{"formula": "gallium(III) nitride", "case": "boron dopant on a gallium site complexed with a native nitrogen interstitial, charge +2, spin 1/2, about Cs symmetry, nucleus: N with 1 B at 1.47 Å and 3 Ga at 1.98 to 2.12 Å, 2.41 Å from the atom with the most spin", "xc": "HSE", "p-orbital spin population in the atom's PAW sphere [electrons]": 0.017}
{"formula": "tetragonal (P42/nmc) ZrO2 with Ti on 12.5% of the cation sites", "case": "clamped to the polar phase's (111) plane at 0% biaxial strain, in its own lowest orientation, one quasi-random Zr28Ti4O64 cell", "xc": "r²SCAN", "remark": "the same calculation in r2SCAN+rVV10 missed its lab check; the tetragonal cell is distorted, and is tetragonal only on average", "mean strain-clamped static permittivity, electronic plus ionic": 54.8, "static relative permittivity perpendicular to the film plane, strain held fixed, 4-fold axis inclined about 55° to the normal": 57.8, "minimum principal value of the static relative permittivity tensor at fixed strain": 19.1, "ε_2^S (static, ε_1^S ≤ ε_2^S ≤ ε_3^S, principal values)": 66.3, "highest principal static relative permittivity at constant strain": 79.0}
{"formula": "Sr-substituted polar orthorhombic HfO2 with Sr on 3.12% of cation sites and 1.56% of the O sites vacant to compensate it", "case": "(001) film at 0% biaxial strain, one quasi-random Hf31SrO63 cell", "xc": "r2SCAN+rVV10", "density [g cm⁻³]": 10.312, "effective frequency of the polar phonons [cm-1]": 306}
{"formula": "N at the Σ17 (530)/[001] STGB of body-centered cubic Mo", "case": "one solute atom per 0.87 nm²", "xc": "r²SCAN", "remark": "this method missed its lab check", "impurity segregation energy at the preferred site with respect to an interstitial position in bulk Mo (negative = exothermic) [eV]": -1.95}